Simulation summary

Compound	Symmetry	Theory	Result
WC-type ZrTe	-	r²SCAN+rVV10	current spin polarisation (positive for majority spin) 0.00 %; RMS Fermi velocity vF,rms 2.78 10⁵ m/s; minimum plasma frequency over all directions 0.92 eV; ρλ figure of merit 164.9 10⁻¹⁶ Ω m²; ρ0λ along the optimal transport axis 139.6 10⁻¹⁶ Ω m²; resistivity scaling figure of merit ρ0 × λ (worst axis) 181.3 10⁻¹⁶ Ω m²
Y2Cu2Sn	Cmmm, #65	r2SCAN	current spin polarisation (positive for majority spin) 0.00 %; minimum plasma frequency over all directions 3.16 eV; largest principal value of the plasma frequency tensor 5.66 eV; ρλ figure of merit 14.2 10⁻¹⁶ Ω m²; ρ0λ along the optimal transport axis 9.0 10⁻¹⁶ Ω m²; resistivity scaling figure of merit ρ0 × λ (worst axis) 21.5 10⁻¹⁶ Ω m²
NdMo6Se8	R-3, #148	r²SCAN+rVV10	current spin polarisation (positive for majority spin) 0.00 %; RMS Fermi velocity vF,rms 1.54 10⁵ m/s; minimum plasma frequency over all directions 0.91 eV; ρλ figure of merit 50.7 10⁻¹⁶ Ω m²; ρ0λ along the optimal transport axis 26.3 10⁻¹⁶ Ω m²; resistivity scaling figure of merit ρ0 × λ (worst axis) 94.8 10⁻¹⁶ Ω m²
In3Se2S2	C2/m, #12	r²SCAN+rVV10	current spin polarisation (positive for majority spin) 0.00 %; RMS Fermi velocity vF,rms 8.21 10⁵ m/s; minimum plasma frequency over all directions 1.80 eV; ρλ figure of merit 33.3 10⁻¹⁶ Ω m²; ρ0λ along the optimal transport axis 24.4 10⁻¹⁶ Ω m²; resistivity scaling figure of merit ρ0 × λ (worst axis) 117.8 10⁻¹⁶ Ω m²
TiV2C	P4/nmm, #129	r2SCAN	current spin polarisation (positive for majority spin) 0.00 %; minimum plasma frequency over all directions 2.04 eV; largest principal value of the plasma frequency tensor 3.17 eV; ρλ figure of merit 15.7 10⁻¹⁶ Ω m²; ρ0λ along the optimal transport axis 12.7 10⁻¹⁶ Ω m²; resistivity scaling figure of merit ρ0 × λ (worst axis) 29.1 10⁻¹⁶ Ω m²
TiCu3	Pmmn	r2SCAN	current spin polarisation (positive for majority spin) 0.00 %; minimum plasma frequency over all directions 3.13 eV; largest principal value of the plasma frequency tensor 4.29 eV; ρλ figure of merit 12.6 10⁻¹⁶ Ω m²; ρ0λ along the optimal transport axis 8.7 10⁻¹⁶ Ω m²; resistivity scaling figure of merit ρ0 × λ (worst axis) 17.2 10⁻¹⁶ Ω m²
Li2SrAg2	I4/mmm, #139	r2SCAN	current spin polarisation (positive for majority spin) 0.00 %; minimum plasma frequency over all directions 4.29 eV; largest principal value of the plasma frequency tensor 6.43 eV; ρλ figure of merit 15.2 10⁻¹⁶ Ω m²; ρ0λ along the optimal transport axis 10.0 10⁻¹⁶ Ω m²; resistivity scaling figure of merit ρ0 × λ (worst axis) 20.6 10⁻¹⁶ Ω m²
β-MoB	Cmcm, #63	r2SCAN	current spin polarisation (positive for majority spin) 0.00 %; minimum plasma frequency over all directions 6.10 eV; largest principal value of the plasma frequency tensor 7.65 eV; ρλ figure of merit 7.3 10⁻¹⁶ Ω m²; ρ0λ along the optimal transport axis 5.7 10⁻¹⁶ Ω m²; resistivity scaling figure of merit ρ0 × λ (worst axis) 9.3 10⁻¹⁶ Ω m²